Calculated properties

At the r2SCAN on r2SCAN+rVV10 geometries level, the reaction As-As + HCl → As-Cl + H-As of one molecule with one As-As bond in As₂Se₃ glass (one bond chosen as typical (2.52 Å), attacked As coordinated by 2 Se and 1 As, leaving As by 2 Se and 1 As, angles to the bond 93°, 106°) (remark: not checked against measurements; a learned potential made the glass) shows a pre-reactive complex energy relative to the separated reactants (free molecule and empty glass) of 0.02 eV. At the r2SCAN+rVV10 level, the reaction P-O + CH3OH → P-OCH3 + H-O of one molecule with one P-O bond in borophosphosilicate glass with three B and two P to 14 Si (modelled as Si28B6P4O75) (at one 1.57 Å bond picked as typical, with the attacked P bonded to 4 O, and the leaving O to 1 P and 1 Si at an angle of 123° to the bond) (remark: not checked against measurements; the glass is a bond-switching model) shows a pre-reactive complex energy relative to the separated reactants (free molecule and empty glass) of -0.67 eV. According to rev-vdW-DF2 on r2SCAN+rVV10 geometries, the reaction Si-C + H2S → Si-SH + H-C of one molecule with one Si-C bond in hydrogenated amorphous SiC with 42 atomic percent hydrogen (simulated as Si₄₀C₄₄H₆₀) (bond length 1.89 Å, site chosen for a low product, attacked atom Si (4 C), leaving atom C (1 H, 3 Si, at 84°, 113° and 116° to the bond)) (remark: not checked against measurements; the glass is a bond-switching model) has a pre-reactive complex energy relative to the separated reactants (free molecule and empty glass) of 0.20 eV. According to PBE0-D3(BJ) on r2SCAN+rVV10 geometries, the reaction Si-H + H2S → Si-SH + H2 of one molecule with one Si-H bond in hydrogenated amorphous silicon (a-Si:H) containing 10% hydrogen (H₁₂Si₁₀₈ supercell) (a single Si–H bond, 1.5 Å, chosen for a low product, whose attacked Si has 1 H and 3 Si nearest neighbours and whose leaving H has 1 Si) (remark: not checked against measurements; a learned potential made the glass; other bonds change too; some cells of the glass have a lower form) has a pre-reactive complex energy relative to the separated reactants (free molecule and empty glass) of -0.59 eV. At the r2SCAN on r2SCAN+rVV10 geometries level, the reaction Si-O + NH3 → Si-NH2 + H-O of one molecule with one Si-O bond in TiSi₂O₆ glass (site selected as typical, Si–O distance 1.63 Å, first shell of 4 O for the attacked Si and 2 Si for the leaving O, Si–O–Si = 126°) (remark: not checked against measurements; a learned potential made the glass; other bonds change too; the search is unsure in glasses with a metal; counted from a lower form of the glass) shows a pre-reactive complex energy relative to the separated reactants (free molecule and empty glass) of -0.41 eV. According to r2SCAN+rVV10, the reaction Al-O + H2O → Al-OH + H-O of one molecule with one Al-O bond in amorphous LaAlO3 (at one 1.73 Å bond picked as typical, with the attacked Al bonded to 4 O, and the leaving O to 2 Al and 2 La at angles of 84°, 118° and 131° to the bond) (remark: not checked against measurements; a learned potential made the glass; other bonds change too; the search is unsure in glasses with a metal) has a pre-reactive complex energy relative to the separated reactants (free molecule and empty glass) of -0.44 eV. At the rev-vdW-DF2 on r2SCAN+rVV10 geometries level, the reaction Si-CH3 + H2S → Si-SH + CH4 of one molecule with one Si-CH3 bond in organosilica glass (SiCOH) with Si:CH3 = 3:1 (model composition Si₃₀C₁₀O₅₅H₃₀) (for one representative 1.84 Å Si–C bond, attacked Si coordinated by 3 O and 1 C, leaving C by 3 H and 1 Si, at 110°, 111° and 111° to the breaking bond) (remark: not checked against measurements; the glass is a bond-switching model) shows a pre-reactive complex energy relative to the separated reactants (free molecule and empty glass) of -0.34 eV. According to r2SCAN+rVV10, the reaction Sn-O + H2O → Sn-OH + H-O of one molecule with one Sn-O bond in ZnSnO₃ glass (single 2.02 Å bond chosen for low ETS, 5 O around the attacked Sn, 1 Zn and 2 Sn around the leaving O, whose other bonds make 117° and 141° with this one) (remark: not checked against measurements; a learned potential made the glass; other bonds change too; the search is unsure in glasses with a metal; the energy may include a settling of the glass) has a pre-reactive complex energy relative to the separated reactants (free molecule and empty glass) of -0.15 eV.